Calculated properties

At the rev-vdW-DF2//r2SCAN+rVV10 level, the reaction [C11H19O2]* + Mo(CO)6 → [C11H19O2]Mo(CO)5* + CO at a full inhibitor layer of 2,2,6,6-tetramethyl-3,5-heptanedione (enol) (bound by Hthd + OH* → C11H19O2* + H2O; 1.4 per nm²) on a-SiO₂ slab with 4.1 surface OH per nm² (in-plane cell area 1.45 nm²) (remark: not checked against measurements; an unconfirmed saddle; one patch of a glass that a learned potential made; the reference layer relaxed to a lower form; the slab has a lower form) shows a saddle-point energy relative to the isolated reactants of 1.59 eV and an energy barrier with respect to the adsorbed state of 2.03 eV.